O vacancy near the interface of amorphous Al2O3 on the (001) surface of bixbyite In2O3, z = 0.1 Å into amorphous Al2O3, with z = 0 at interface 1 | HISS (remark: one site in one model; a metastable level in HSE06; a nearby site is lower; a lower state of another sort isn't counted; includes a wider rearrangement of the stack; a lower structure may be missing; the same calculation in HSE06 missed its lab check) | +2/+1 transition level above the VBM of bixbyite In2O3 3.42 eV